First-principles data

compound, space group, case, method, remark, result, experimental value
Heusler FeCo2In, Fm-3m, at 6 GPa, DFT (PBE), doubtful, DOS near EF (about ±0.2 eV) 0.340 states/eV per atom; spin polarisation of the electronic states near the Fermi level 22.60 %, -
PbAl7, P4/mmm, -, r2SCAN meta-GGA, doubtful, DOS near EF (about ±0.2 eV) 0.374 states/eV per atom, -
AuCrTe2, "P-3m1, no. 164", -, LAK, -, DOS near EF (about ±0.2 eV) 0.324 states/eV per atom; mean magnitude of the group velocity on the Fermi surface 5.348 10⁵ m/s; spin polarisation of the electronic states near the Fermi level 34.84 %; largest atomic spin magnetic moment 3.558 μ_B, -
Ge2SiC, "P-4m2, no. 115", -, r2SCAN meta-GGA, -, DOS near EF (about ±0.2 eV) 0.042 states/eV per atom, -
Ti3TaSi4, Pmmm, "-3.6% uniaxial strain along [001], other dimensions held", optB88-vdW, -, DOS near EF (about ±0.2 eV) 0.560 states/eV per atom, -
Si2C3, "Imma, no. 74", at 9 GPa, optB86b-vdW, "doubtful: the k-mesh, or the interpolation on it, may be too coarse", DOS near EF (about ±0.2 eV) 0.235 states/eV per atom, -
Li2Si, "R-3m, no. 166", -3% uniaxial strain along [0001], DFT (PBEsol), -, DOS near EF (about ±0.2 eV) 0.194 states/eV per atom; strain energy per atom 4.867 meV per atom; axial stress under uniaxial loading (tensile positive) -3.272 GPa, -
Ge2BiGaTe5, R3m, at 3 GPa, DFT-LDA, -, DOS near EF (about ±0.2 eV) 0.302 states/eV per atom, -
Nb2MoS5Se, -, 2D sheet, GFN1-xTB (tight binding), -, DOS near EF (about ±0.2 eV) 1.044 states/eV per atom, -
TiSeTe, -, 2D sheet, DFT (PBE), -, DOS near EF (about ±0.2 eV) 0.421 states/eV per atom, -
ZrAl, "P4/mmm, no. 123", "+1.6% uniaxial strain along [001], other dimensions held", r2SCAN meta-GGA, -, DOS near EF (about ±0.2 eV) 0.678 states/eV per atom; mean magnitude of the group velocity on the Fermi surface 5.263 10⁵ m/s; strain energy per atom 2.342 meV per atom; axial stress under uniaxial loading (tensile positive) 2.316 GPa, -
PtNiAl2, "P4/mmm, no. 123", -, optB88-vdW, -, DOS near EF (about ±0.2 eV) 0.383 states/eV per atom; mean magnitude of the group velocity on the Fermi surface 7.656 10⁵ m/s, -
W3Ta4, R3m, -, DFT (PBEsol), -, DOS near EF (about ±0.2 eV) 0.890 states/eV per atom, -
MoTl6, "Fm-3m, no. 225", -, vdW-DF, -, DOS near EF (about ±0.2 eV) 0.989 states/eV per atom, -
L10 FeNi, P4/mmm, -, DFT (PBEsol), -, DOS near EF (about ±0.2 eV) 0.645 states/eV per atom; mean magnitude of the group velocity on the Fermi surface 4.546 10⁵ m/s; spin polarisation of the electronic states near the Fermi level -30.97 %; G_VRH 101.2 GPa; aggregate Young's modulus Y (VRH) 260.8 GPa; elastic constant C11 385.7 GPa, -
bcc elemental iron, "Im-3m, no. 229", +3% biaxial strain in the (001) plane, DFT (PBE), -, DOS near EF (about ±0.2 eV) 1.016 states/eV per atom; mean magnitude of the group velocity on the Fermi surface 3.712 10⁵ m/s; spin polarisation of the electronic states near the Fermi level 39.14 %; largest atomic spin magnetic moment 2.230 μ_B; strain energy per atom 17.44 meV per atom; mean in-plane stress σ∥ (positive = tensile) 7.511 GPa, "unstrained Fe (bcc, Im-3m): ordered moment = 2.2 μB (for Fe, 0 K, neutron diffraction)"
PdPtGeSi, "Pm, no. 6", -1% biaxial strain in the (001) plane, DFT (PBE), -, DOS near EF (about ±0.2 eV) 0.247 states/eV per atom, -
BaSc2ZrS4, C2/m, +1.5% biaxial strain in the (001) plane, WC, -, DOS near EF (about ±0.2 eV) 0.439 states/eV per atom, -
L12 Pt3In, Pm-3m, -, DFT-LDA, -, DOS near EF (about ±0.2 eV) 0.743 states/eV per atom; mean magnitude of the group velocity on the Fermi surface 3.961 10⁵ m/s, -
Au3Sb2Sn, Cmmm, -, r2SCAN meta-GGA, -, DOS near EF (about ±0.2 eV) 0.427 states/eV per atom, -
ordered PdGe0.5Si0.5, "Pmc21, no. 26", -, DFT (PBE), -, DOS near EF (about ±0.2 eV) 0.289 states/eV per atom, -
Hf2Au3Al3, "Amm2, no. 38", on the lattice of Hf2Au3Ga3, DFT (PBEsol), -, DOS near EF (about ±0.2 eV) 0.468 states/eV per atom, -
VSe2 (vanadium(IV) selenide), -, "2D sheet, +1% biaxial strain in its plane", r2SCAN meta-GGA, not the ground state, DOS near EF (about ±0.2 eV) 0.444 states/eV per atom; spin polarisation of the electronic states near the Fermi level 82.14 %; largest atomic spin magnetic moment 1.357 μ_B, -
ordered Mo0.25W0.75, "Fm-3m, no. 225", -, r2SCAN meta-GGA, -, DOS near EF (about ±0.2 eV) 0.470 states/eV per atom, -
δ-titanium(II) hydride, -, -, DFT (PBEsol), "doubtful: the average over energy may be far from the value at the Fermi level itself, and can even change the other way", DOS near EF (about ±0.2 eV) 0.564 states/eV per atom, -
PdCoSi, "P-62m, no. 189", -, vdW-DF, -, DOS near EF (about ±0.2 eV) 0.833 states/eV per atom, -
CuO (copper monoxide), "P42/mmc, no. 131", at 4 GPa, DFT (PBE), -, DOS near EF (about ±0.2 eV) 0.554 states/eV per atom; mean magnitude of the group velocity on the Fermi surface 2.990 10⁵ m/s, -
TiNbSi2, Pmm2, -, r²SCAN+rVV10, -, DOS near EF (about ±0.2 eV) 0.521 states/eV per atom; mean magnitude of the group velocity on the Fermi surface 5.065 10⁵ m/s, -
TiCo, "R-3m, no. 166", -, LAK, -, DOS near EF (about ±0.2 eV) 0.966 states/eV per atom; mean magnitude of the group velocity on the Fermi surface 3.759 10⁵ m/s, -
ordered Hf0.5Zr0.5N, "P-6m2, no. 187", -3% biaxial strain in the (0001) plane, DFT (PBE), -, DOS near EF (about ±0.2 eV) 0.286 states/eV per atom, -
Ti3PdSi4, Pm, -, RPBE, -, DOS near EF (about ±0.2 eV) 0.696 states/eV per atom, -
Mn2PBr, "P3m1, no. 156", -, revTPSS, doubtful, DOS near EF (about ±0.2 eV) 0.435 states/eV per atom; spin polarisation of the electronic states near the Fermi level -49.11 %, -